{"compound": "gas-phase dissociative electron attachment e⁻ + GaCl2(StBu) → GaCl(StBu) + Cl⁻", "method": "ωB97M-V//ωB97X-D3(BJ)", "remark": "not checked against measurements", "0 K thermochemical threshold energy [eV]": 0.63}
{"compound": "nickel impurity at the CSL Σ5 (310)[001] symmetric tilt boundary in fcc silver", "system": "1 solute atom per 1.07 nm²", "method": "r2SCAN", "remark": "this method missed its lab check", "segregation energy at the preferred site with respect to the substitutional position in bulk Ag (negative = exothermic) [eV]": -0.31}
{"compound": "aqueous oxidation of the Ge-Ge bond of GeH3-GeH3 (a cluster model of germanium) by peracetic acid", "system": "microsolvated by 3 additional waters, 1 mol/L etchant, concerted oxidation", "method": "B3LYP-D4/C-PCM", "remark": "this method missed its lab check; B3LYP-D4 and ωB97M-V disagree, so the saddle may be misplaced; ωB97M-V's barriers for Ge and SiGe are far above those from measured etch rates", "Gibbs energy change at 25 °C on going from the structure at the foot of the ωB97M-V barrier to the one at its top [kJ mol⁻¹]": 121.7}
{"compound": "gas-phase dissociative ionization e⁻ + SbMe2(iPr) → SbMe2 + iPr⁺ + 2 e⁻", "method": "PBE0-D3(BJ)//ωB97X-D3(BJ)", "remark": "not checked against measurements", "0 K thermochemical threshold energy [eV]": 9.52}
{"compound": "CH3CHC on Ir(111)", "method": "r2SCAN+rVV10//rev-vdW-DF2", "remark": "the same calculation in rev-vdW-DF2 missed its lab check", "formation energy relative to CH4(g) and H2(g) [eV]": 1.87}
{"compound": "cubic RuAl (ruthenium monoaluminide)", "space_group": "Pm-3m", "system": "substitutional Ga on the Ru sublattice at an anti-phase boundary on (110), displacement vector 1/2[1-11], after lateral displacement from the ideal structure", "method": "PBEsol on r2SCAN geometries", "remark": "not checked against measurements; the reference site may not be converged", "segregation energy at the site closest to the fault plane (negative = bound) [eV]": 0.069, "minimum segregation energy among sites near the fault, negative if attractive [eV]": -0.012}
{"compound": "aqueous cleavage of the Si-O bond of Si(CH3)(OCH3)(CH2OC(O)(C(CH3)(=CH2)))-OCH3 by OH⁻", "system": "explicit solvation by 3 further H2O, 1 mol dm⁻³ etchant, by an associative mechanism", "method": "PBE0-D3(BJ)/SMD//B3LYP-D4", "remark": "this method missed its lab check", "relative Gibbs energy of the pre-reactive complex (25 °C, separated reactants as zero) [kJ mol⁻¹]": 31.8, "ΔG_TS1 relative to the sum of the isolated reactants (Si–O bond making, T = 25 °C) [kJ mol⁻¹]": 62.4, "free energy of the adduct intermediate relative to the isolated reactants at 25 °C [kJ mol⁻¹]": 32.3, "ΔG(isolated reactants → transition state 2) for cleavage of the Si–O bond at 25 °C [kJ mol⁻¹]": 49.1, "free energy of the product complex with respect to the isolated reactants at 25 °C [kJ mol⁻¹]": -13.5}
{"compound": "Rh(C2H4)2Cp adsorbed on Rh(111)", "method": "detailed balance with unit sticking on rev-vdW-DF2", "remark": "this method missed its lab check on binding energies", "log10 of the desorption rate constant in s⁻¹ at 200 °C": 2.7, "log10 of the desorption rate constant in s⁻¹ at 300 °C": 5.2, "log10 of the desorption rate constant in s⁻¹ at 400 °C": 7.0}
{"compound": "the gas-phase reaction BCl2I → BCl2 + I", "method": "ωB97M-V//PBE0-D3(BJ)", "remark": "not checked against measurements", "BDE at 298 K [kJ mol⁻¹]": 327.2, "Gibbs free energy change of the reaction at 298 K and 1 bar [kJ mol⁻¹]": 288, "Gibbs free energy change of the reaction at 500 K and 1 bar [kJ mol⁻¹]": 261, "Gibbs free energy change of the reaction at 700 K and 1 bar [kJ mol⁻¹]": 234}
{"compound": "RhHCl2···AlH2Cl product complex formed by gas-phase ligand exchange between RhCl3 and AlH3", "system": "spin-zero state", "method": "ωB97X-D3(BJ)", "remark": "a ground state's spin is unsure", "relative entropy at 298 K and 1 bar (vs. separated reactants) [J/(mol K)]": -139.6}
{"compound": "reaction Ir(EtCp)* + H* → Ir* + EtCpH* on Si-terminated IrSi(011) (axes b < a < c)", "system": "EtCpH: 1-ethylcyclopentadiene", "method": "harmonic transition-state theory on optB88-vdW//rev-vdW-DF2", "remark": "the same calculation in rev-vdW-DF2 missed its lab check on barriers; the saddle is only one stage's, and another may be higher; a much lower path may exist; DFT didn't follow the whole path", "log10 of the forward reaction rate per site in s⁻¹ at unit coverages and 200 °C": -12.0, "log10 of the forward reaction rate per site in s⁻¹ at unit coverages and 300 °C": -7.8, "log10 of the forward reaction rate per site in s⁻¹ at unit coverages and 400 °C": -4.8, "log10 of the reverse rate coefficient in s⁻¹ per surface site at 300 °C, for unit coverages of the reacting species": 2.0}
{"compound": "clean Pt(111) surface", "system": "tricarbonyl(trimethylenemethane)ruthenium adsorbed on a full inhibitor layer of ethanol (bound by EtOH → C2H5O* + ½ H2; 4.2 per nm²), 1.67 nm² surface unit cell", "method": "optB88-vdW//r2SCAN+rVV10", "remark": "not checked against measurements; the reference layer relaxed to a lower form", "E_ads of the molecule (negative = bound) [eV]": -0.58}
{"compound": "rhombohedral Ca2Pd3Ge", "space_group": "R-3m", "system": "geometry optimized at the r²SCAN level", "method": "LAK", "average carrier speed at the Fermi level [×10⁵ m/s]": 7.27}
{"compound": "clean Mo(110) surface", "system": "reaction MoCl5 → MoCl4* + Cl* at a full inhibitor layer of benzaldehyde (bound by benzaldehyde → C7H5O* + ½ H2; 2.0 per nm²), less one molecule per cell,, 1.54 nm² surface unit cell", "method": "rev-vdW-DF2//r2SCAN+rVV10", "remark": "not checked against measurements; other bonds change too", "reaction energy from the separated reactants to the adsorbed products [eV]": -6.79}
{"compound": "amorphous In2O3 (a-In2O3)", "system": "In atom (bonded to 6 O at 2.09 to 2.41 Å), defect-free, melt-quenched sample 4", "method": "r2SCAN with semicore states", "remark": "such values missed their lab check, which had only other elements; a learned potential made the glass", "nuclear quadrupole interaction constant C_Q(¹¹⁵In) [MHz]": -336}
{"compound": "NiCl2(10-14)", "system": "reaction Ni(en)* + 2 Cl* → Ni vacancy + NiCl2(en)(g) (en = ethylenediamine) at a top Ni atom (originally bonded to 5 Cl), 1.44 nm² cell", "method": "r2SCAN+rVV10", "remark": "not checked against measurements", "E_des of the etch product [eV]": 3.27}